## one fluorine atom on free-standing monolayer hexagonal BN with a four-atom pore made by removing one N and its three neighbours, landing-site geometry
rev-vdW-DF2 on r²SCAN+rVV10 geometries results
remark: bonds of the sheet break open
net magnetic moment: 1 Bohr magnetons

## an N vacancy with added O near the interface of SiO2 on Si3N4, 1.8 Å into the amorphous Si3N4 from interface 1
DFT-HSE06 results
remark: one site in one model
total spin magnetic moment (q = -1): 0.00 Bohr magnetons
O–Si bond length, the shortest bond of the O atom, in charge state -1: 1.617 Å
intrinsic atomic orbital charge, O atom, q = -1: -0.93 e

## intralayer interstitial Pt in free-standing monolayer MoTe₂ (2H phase)
DFT-HSE06 results
remark: the spin is unsure; may be a broken-symmetry spin state; such sites, shapes and spins missed their lab check
M_tot (spin only, q = -2): 2 Bohr magnetons

## an As vacancy with added H near the interface of Al2O3 on As-terminated GaAs(001), 0.7 Å into the GaAs from interface 1, the upper As-terminated (001) face of GaAs against Al2O3
DFT-HSE06 results
remark: one site in one model; its depth differs with its charge
total spin magnetic moment (q = +1): 1 Bohr magnetons
H–Al bond length, the shortest bond of the H atom, in charge state +1: 1.666 Å
intrinsic atomic orbital charge, H atom, q = +1: -0.23 e
largest atomic Hirshfeld spin population, on Ga, charge state +1: 0.41 Bohr magnetons

## O on C's site with added H near the interface of nitrided SiO2 on the polar faces of 4H-SiC, interface 1, nitrided SiO₂ against the Si face ((0001)) of 4H-SiC, 6.8 Å into the 4H-SiC
DFT-HSE06 results
remark: one site in one model; the passivant doesn't stay bonded at the defect
total spin magnetic moment (q = +1): 0.00 Bohr magnetons

## As substituting for Si near the interface between Si₄O₅N₂ and Si(001), mixed N/O coordination (1 N, 3 O), 1.6 Å inside a-Si₄O₅N₂ from interface 2
DFT-HSE06 results
remark: one site in one model
total spin magnetic moment (q = 0): 1 Bohr magnetons
As–O bond length, the shortest bond of the As atom, in charge state 0: 1.779 Å
intrinsic atomic orbital charge, As atom, q = 0: 1.23 e
largest atomic Hirshfeld spin population, on Si, charge state 0: 0.45 Bohr magnetons

## near-interfacial H_i defect in a heterostructure of a-Al₂O₃ on bixbyite In₂O₃(001), 2.6 Å into the bixbyite In2O3 from interface 2, bonded to 1 O at charge +1, bonded to 1 Al + 1 In at charge -1
DFT-HSE06 results
remark: one site in one model
total spin magnetic moment (q = 0): 1 Bohr magnetons
intrinsic atomic orbital charge, H atom, q = 0: 0.06 e
largest atomic Hirshfeld spin population, on H, charge state 0: 0.43 Bohr magnetons

## Si vacancy with added 2 H near the interface of pseudomorphic Si0.75Ge0.25 on Si(001), distance from interface 1 into the Si: 3.4 Å
DFT-HSE06 results
remark: one site in one model
total spin magnetic moment (q = +2): 0.00 Bohr magnetons

## interstitial O near the a-Al₂O₃/a-InGa₃Zn₂O₈ interface, 0.2 Å from interface 1 in a-InGa₃Zn₂O₈, bonded to 1 O for q = +2 and to 2 Ga + 2 Zn for q = -2
DFT-HSE06 results
remark: one site in one model; its depth differs with its charge
total spin magnetic moment (q = -1): 1 Bohr magnetons
O–Ga bond length, the shortest bond of the O atom, in charge state -1: 1.869 Å
intrinsic atomic orbital charge, O atom, q = -1: -0.97 e
largest atomic Hirshfeld spin population, on O, charge state -1: 0.63 Bohr magnetons

## Fe substituting for In near the a-HfO₂/a-In₃GaZn₂O₈ interface, 0.7 Å deep in the a-In₃GaZn₂O₈ layer measured from interface 2, bonded to 6 O
DFT-HSE06 results
remark: one site in one model
total spin magnetic moment (q = -1): 4 Bohr magnetons
Fe–O bond length, the shortest bond of the Fe atom, in charge state -1: 2.023 Å
intrinsic atomic orbital charge, Fe atom, q = -1: 1.39 e
largest atomic Hirshfeld spin population, on Fe, charge state -1: 3.68 Bohr magnetons

## N substituting for O near the a-Al₂O₃/a-InGaZn₄O₇ interface, mixed Al/Zn coordination (2 Al, 2 Zn), 0.0 Å inside a-Al₂O₃ from interface 1
DFT-HSE06 results
remark: one site in one model
total spin magnetic moment (q = -1): 0.00 Bohr magnetons
N–Al bond length, the shortest bond of the N atom, in charge state -1: 1.865 Å
intrinsic atomic orbital charge, N atom, q = -1: -1.48 e

## interstitial hydrogen near the interface between HfO₂ and Ge(001), 7.0 Å into Ge from interface 1, upper Ge(001)/HfO₂ interface, 2 Ge bonds at q = +1, 1 Ge bonds at q = -1
DFT-HSE06 results
remark: one site in one model
total spin magnetic moment (q = 0): 1 Bohr magnetons
H–Ge bond length, the shortest bond of the H atom, in charge state 0: 1.656 Å
intrinsic atomic orbital charge, H atom, q = 0: -0.07 e
largest atomic Hirshfeld spin population, on Ge, charge state 0: 0.25 Bohr magnetons